First-principles data

Q: What does r²SCAN shifted to the HSE06 gap + spin-orbit coupling give for Na4Y3BiO8 (sodium yttrium bismuth oxide) (No. 166)?
A: The onset of direct absorption at 1 per μm is 3.99 eV, the theoretical onset above band gap is 0.23 eV, the onset of direct absorption at 10 per μm is 3.99 eV, the direct absorption at 589 nm is 0.00 per μm and the efficiency of an ideal solar cell 0.5 μm thick by direct absorption is 0.0 %.

Q: What does r²SCAN+U shifted to the HSE06 gap give for GaCrO3 (gallium chromium oxide) (No. 15)?
A: The onset of direct absorption at 1 per μm is 4.77 eV, the theoretical onset above band gap is 0.12 eV, the onset of direct absorption at 10 per μm is 5.44 eV, the direct absorption at 589 nm is 0.00 per μm and the efficiency of an ideal solar cell 0.5 μm thick by direct absorption is 0.0 %.

Task: estimate the r²SCAN+rVV10 shifted to the HSE06 gap result for C4H4O6Pb (No. 19).
Answer: onset of direct absorption at 1 per μm 5.62 eV, theoretical onset above band gap 0.32 eV, onset of direct absorption at 10 per μm 5.95 eV, direct absorption at 589 nm 0.00 per μm and efficiency of an ideal solar cell 0.5 μm thick by direct absorption 0.0 %

Q: What does r²SCAN shifted to the HSE06 gap give for aphthitalite (K3Na(SO4)2)?
A: The onset of direct absorption at 1 per μm is 9.00 eV, the theoretical onset above band gap is 1.54 eV, the onset of direct absorption at 10 per μm is 9.58 eV, the direct absorption at 589 nm is 0.00 per μm and the efficiency of an ideal solar cell 0.5 μm thick by direct absorption is 0.0 %.

Task: estimate the r²SCAN shifted to the HSE06 gap result for Y3MnAlS7 (yttrium manganese aluminum sulfide) (No. 173).
Answer: onset of direct absorption at 1 per μm 2.97 eV, theoretical onset above band gap 0.13 eV, onset of direct absorption at 10 per μm 3.66 eV, direct absorption at 589 nm 0.00 per μm and efficiency of an ideal solar cell 0.5 μm thick by direct absorption 4.7 %

Task: estimate the r²SCAN shifted to the HSE06 gap result for Rb2KNaO2 (Ibam).
Answer: onset of direct absorption at 1 per μm 3.51 eV, theoretical onset above band gap 0.30 eV, onset of direct absorption at 10 per μm 4.27 eV, direct absorption at 589 nm 0.00 per μm and efficiency of an ideal solar cell 0.5 μm thick by direct absorption 1.2 %

Q: What does r²SCAN+U+rVV10 shifted to the HSE06 gap give for MnPaBr6 (manganese protactinium bromide) (No. 148)?
A: The onset of direct absorption at 1 per μm is 4.60 eV, the theoretical onset above band gap is 1.44 eV, the onset of direct absorption at 10 per μm is 5.13 eV, the direct absorption at 589 nm is 0.00 per μm and the efficiency of an ideal solar cell 0.5 μm thick by direct absorption is 0.4 %.

Task: estimate the r²SCAN+U shifted to the HSE06 gap result for LiVMoF6 (lithium vanadium molybdenum fluoride) (No. 163).
Answer: onset of direct absorption at 1 per μm 3.74 eV, theoretical onset above band gap 0.58 eV, onset of direct absorption at 10 per μm 3.83 eV, direct absorption at 589 nm 0.00 per μm and efficiency of an ideal solar cell 0.5 μm thick by direct absorption 0.4 %